Computed values

With r2SCAN+D3(BJ), we obtain for neutral interstitial O in ZrHfS₃Se (P3m1) (supercell of 24 atoms) a maximum host-atom displacement Δr_max of 0.943 angstrom.

With DFT-PBE, we obtain for a neutral vanadium interstitial in V₃Bi₃N₈ (Pm) (supercell of 28 atoms) a maximum host-atom displacement Δr_max of 1.964 angstrom.

Calculations on a neutral missing Zn atom (site 2 of 3) in Zn₃Mg₃Se₅O (R3) (supercell of 24 atoms) with DFT-PBEsol yield a maximum host-atom displacement Δr_max of 0.444 angstrom.

With DFT-PBEsol, we obtain for a neutral Cd interstitial in Hg₄CdS₅ (I4̄m2) (supercell of 30 atoms) a maximum host-atom displacement Δr_max of 1.890 angstrom.

With DFT-PBE, we obtain for a neutral missing O atom (site 1 of 4) in CuH₂AsO₄ (Pna2₁) (supercell of 32 atoms) a maximum host-atom displacement Δr_max of 1.023 angstrom.

Calculations on a neutral Te interstitial in Zn₂SeTe (P3m1) (supercell of 36 atoms) with DFT-PBE yield a maximum host-atom displacement Δr_max of 1.241 angstrom.

With DFT-PBE, we obtain for a neutral Ge interstitial in Ge₃Si₅ (R3m) (supercell of 32 atoms) a maximum host-atom displacement Δr_max of 2.961 angstrom.

With DFT-PBEsol, we obtain for a neutral B interstitial in LiHg3 (P63/mmc) (under +1.2% of biaxial strain in the (0001) plane, 24-atom cell) a maximum host-atom displacement Δr_max of 0.145 angstrom.